1. C2 Nb4 Si1 (Cmcm, no. 63): r²SCAN shear elastic modulus 120 GPa, Young modulus 308 GPa
2. C3 Mo1 Ti2 (Pnma, no. 62): r²SCAN atomic volume 10.2 Å³ per atom
3. Bi1 Se5 Sr2 Y1 (Cmc2_1, no. 36): r²SCAN atomic volume 29.6 Å³ per atom
4. Al1 Mg1 Sb1 (Cm, no. 8): r²SCAN+rVV10 atomic volume 24.7 Å³ per atom
5. Al3 As8 Ba3 Fe3 Li6 P1 (Pmmn, no. 59), double counting: fixed, bands: r2scan, kelvin: 600: r²SCAN+DMFT at 600 K with a fixed double counting, paramagnetic E_g (DMFT, paramagnetic) 0.0 eV, largest PM-state long-lived site magnetic moment along one axis calculated with DMFT 0.96 μB, maximum DMFT instantaneous local moment √⟨m_z²⟩ 2.09 μB
6. PtSiO4 (R-3m): r²SCAN atomic volume 11.4 Å³ per atom
7. HgSb2 (I4122), start: HSE06: G0W0 from HSE06 with spin-orbit coupling energy margin of the topological classification (G0W0) 0.09 eV, E_inv (G0W0, negative for inverted bands) -0.51 eV, lasting inversion energy from one-shot GW -0.09 eV
8. Ag3 Ge3 P6 Sn2 (I-43m, no. 217): r²SCAN net magnetic moment μ 0.00 μB per atom